Calculated properties

Formula; Space group; Theory; Result
BaFeRuAs2; I-4m2, no. 119; r2SCAN meta-GGA; "n(Ba 5p) per atom summed over filled states 6.0; centre of gravity of the occupied Ba 5p states with respect to the Fermi energy -14.13 eV; n(Fe 3d) per atom summed over filled states 6.7; centre of gravity of the occupied Fe 3d states with respect to the Fermi energy -2.85 eV; n(Ru 4d) per atom summed over filled states 7.5; centre of gravity of the occupied Ru 4d states with respect to the Fermi energy -2.61 eV"
Rb2Sc2HfTe6; C2/m, no. 12; r2SCAN+rVV10; "n(Rb 4p) per atom summed over filled states 6.0; occupied Rb 4p band centre relative to the VBM -11.87 eV; n(Sc 3d) per atom summed over filled states 1.7; n(Hf 5d) per atom summed over filled states 2.7; n(Te 5s) per atom summed over filled states 1.8; occupied Te 5s band centre relative to the VBM -10.76 eV"
Mg2Ir3Zn3; Amm2; r2SCAN meta-GGA; "n(Ir 5d) per atom summed over filled states 8.6; centre of gravity of the occupied Ir 5d states with respect to the Fermi energy -2.07 eV; n(Zn 3d) per atom summed over filled states 10; centre of gravity of the occupied Zn 3d states with respect to the Fermi energy -6.92 eV"
Ti3InAl2; P4/mmm, no. 123; r2SCAN meta-GGA; "n(Ti 3d) per atom summed over filled states 3.0; centre of gravity of the occupied Ti 3d states with respect to the Fermi energy -1.34 eV; n(In 5s) per atom summed over filled states 1.0; centre of gravity of the occupied In 5s states with respect to the Fermi energy -6.34 eV; n(In 5p) per atom summed over filled states 2.4; centre of gravity of the occupied In 5p states with respect to the Fermi energy -3.23 eV"
Y5Se2S5; C2/m; r2SCAN meta-GGA; "n(Y 4d) per atom summed over filled states 1.8; n(Se 4p) per atom summed over filled states 4.7; centre of gravity of the occupied Se 4p states with respect to the Fermi energy -3.72 eV; n(S 3p) per atom summed over filled states 4.8; centre of gravity of the occupied S 3p states with respect to the Fermi energy -4.49 eV"
Ti2Ni21B6; Fm-3m, no. 225; r2SCAN meta-GGA; "n(Ti 3d) per atom summed over filled states 2.8; centre of gravity of the occupied Ti 3d states with respect to the Fermi energy -2.73 eV; n(Ni 3d) per atom summed over filled states 8.8; centre of gravity of the occupied Ni 3d states with respect to the Fermi energy -2.28 eV; n(B 2p) per atom summed over filled states 2.8; centre of gravity of the occupied B 2p states with respect to the Fermi energy -4.91 eV"
ScPtGaGe; Amm2, no. 38; r2SCAN meta-GGA; "n(Ga 4p) per atom summed over filled states 2.4; centre of gravity of the occupied Ga 4p states with respect to the Fermi energy -4.27 eV; n(Ge 4s) per atom summed over filled states 1.4; centre of gravity of the occupied Ge 4s states with respect to the Fermi energy -9.69 eV; n(Ge 4p) per atom summed over filled states 2.9; centre of gravity of the occupied Ge 4p states with respect to the Fermi energy -4.38 eV"
Sr2Y2Cu2O7; Ima2, no. 46; r2SCAN+U; "n(Y 4d) per atom summed over filled states 1.3; occupied Y 4d band centre relative to the VBM -3.05 eV; n(Cu 3d) per atom summed over filled states 9.2; occupied Cu 3d band centre relative to the VBM -3.78 eV; n(O 2p) per atom summed over filled states 5.1; occupied O 2p band centre relative to the VBM -2.61 eV"